Calculated properties

Q: What does transition-state theory on rev-vdW-DF2//r²SCAN+rVV10 give for MoO2Br2 adsorbed on a full inhibitor layer of bis(dimethylamino)dimethylsilane (bound by SiMe2(NMe2)2 → SiC4H12N* + C2H6N*; 1.3 per nm²) on clean W(110) (supercell area of 1.48 nm²) (remark: not checked against measurements; with estimated vibrations)?
A: The molecular desorption activation energy from the local Arrhenius slope at 400 °C is 0.89 eV, the log10 of the molecular desorption rate constant in s⁻¹ at 250 °C is 10.6 and the log10 of the molecular desorption rate constant in s⁻¹ at 400 °C is 12.5.

Q: What does transition-state theory on optB88-vdW//r²SCAN+rVV10 give for bis(ethylcyclopentadienyl)ruthenium adsorbed on a full inhibitor layer of (dimethylamino)dimethyl(octyl)silane (bound by SiMe2(nOct)(NMe2) + H* → SiC10H23* + C2H7N; 2.8 per nm²) on amorphous SiO2 with 4.1 OH per nm² (1.45 nm² cell, gas at 10 Pa) (remark: not checked against measurements; one patch of a glass that a learned potential made; the slab has a lower form; with estimated vibrations)?
A: The log10 of the equilibrium fractional coverage by the intact molecule at 250 °C, ignoring reactions is -1.4.

Q: What does optB88-vdW//r²SCAN+rVV10 give for the reaction MoF6 → MoF5* + F* on Ru(0001), with a full layer of H in fcc hollows (1.01 nm² cell) (remark: not checked against measurements)?
A: The reaction energy before product desorption, relative to the separated reactants is 1.01 eV.

Q: What does optB88-vdW//r²SCAN+rVV10 give for the reaction Ru(chd)(CO)3 → Ru(chd)(CO)2* + CO* (Ru(chd)(CO)3 = tricarbonyl(1,3-cyclohexadiene)ruthenium) at a full inhibitor layer of 3-hexyne (bound by hexyne → C6H9* + ½ H2; 2.8 per nm²), less one molecule per cell, on bare TiN(100) (1.78 nm² cell) (remark: not checked against measurements)?
A: The reaction energy before product desorption, relative to the separated reactants is -0.25 eV.

Task: estimate the transition-state theory on r²SCAN+rVV10 result for the reaction Cl* + Hf(MeCp)2Me(OMe) → Me* + Hf(MeCp)2Cl(OMe) (Hf(MeCp)2Me(OMe) = methoxo(methyl)bis(methylcyclopentadienyl)hafnium) on chlorinated monoclinic HfO2(-111) slab with a terminal Cl density of 2.3 nm⁻² and a bridging Cl density of 6.9 nm⁻² (1.31 nm² surface unit cell, gas-phase pressure of 10 Pa) (remark: this method missed its lab check on sticking probabilities; includes the strain of a crowded layer).
Answer: activation energy for reaction out of the adsorbed state from the Arrhenius equation at 250 °C 1.75 eV, log10 of the prefactor of the reaction from the adsorbed state in s⁻¹ at 250 °C 10.7, decadic logarithm of the rate coefficient in s⁻¹ for reaction out of the adsorbed state at 250 °C -6.1, log kb (base 10, backward reaction, s⁻¹) at 250 °C -4.7 and log10 of the probability of reaction per gas-surface collision at 250 °C -18.6

Task: estimate the r²SCAN+rVV10 result for the reaction [C6H5N]H* + InMe3 → [C6H5N]InMe2* + CH4 (InMe3 = trimethylindium) at a full inhibitor layer of aniline (bound by aniline + OH* → C6H6N* + H2O; 4.5 per nm²), less one molecule per cell, on amorphous Al2O3 with 7.2 OH per nm² (1.11 nm² cell) (remark: one patch of a glass that a learned potential made; the slab has a lower form).
Answer: Bader charge on the reacting N atom in the transition state -1.60 e, Bader charge on the reacting H atom in the transition state 0.37 e, Bader charge on the reacting In atom in the transition state 1.36 e and Bader charge on the reacting C atom in the transition state -0.44 e

Q: What does rev-vdW-DF2//r²SCAN+rVV10 give for the reaction Ta(NtBu)(NMe2)3 → Ta(NtBu)(NMe2)2* + NMe2* (Ta(NtBu)(NMe2)3 = (tert-butylimido)tris(dimethylamido)tantalum) at a full inhibitor layer of aniline (bound by aniline → C6H6N* + ½ H2; 2.6 per nm²), less one molecule per cell, on clean Mo(110) (supercell area of 1.54 nm²) (remark: not checked against measurements; from a constrained structure, not a true saddle)?
A: The ΔE‡ relative to the separated reactants is -0.35 eV and the ΔETS, inhibited minus uninhibited surface, each at its best site is 3.05 eV.

Q: What does rev-vdW-DF2//r²SCAN+rVV10 give for (benzene)(1,3-cyclohexadiene)ruthenium adsorbed on a full inhibitor layer of butanethiol (bound by BuSH → C4H9S* + ½ H2; 6.1 per nm²), less one molecule per cell, on bare Cu(111) (1.48 nm² cell) (remark: not checked against measurements)?
A: The E_ads of the molecule (negative = bound) is -0.51 eV.

Task: estimate the transition-state theory on HSE06-D3(BJ)//r²SCAN+rVV10 result for the reaction Cl* + Si3H8 → H* + SiH(SiH3)2Cl on Si(100) (2×1) reconstructed surface with every dimer atom capped by one Cl (1.18 nm² surface unit cell, gas-phase pressure of 10 Pa) (remark: r2SCAN+rVV10 missed its lab check on sticking probabilities; with estimated vibrations).
Answer: log10 of the site-normalised net rate (s⁻¹) at 150 °C, parallel reactions not considered -15.5, log10 of the site-normalised net rate (s⁻¹) at 250 °C, parallel reactions not considered -12.7, log10 of the site-normalised net rate (s⁻¹) at 350 °C, parallel reactions not considered -10.7 and log10 of the site-normalised net rate (s⁻¹) at 450 °C, parallel reactions not considered -9.3